Crystal & Space group & Case & Theory & Electronic DOS in a window of about ±0.2 eV centered on the Fermi energy [states/eV per atom] \\
\hline
Al$_2$CoRu & P2$_1$ & (100)-plane biaxial strain: +3% & DFT-PBEsol & 0.823 \\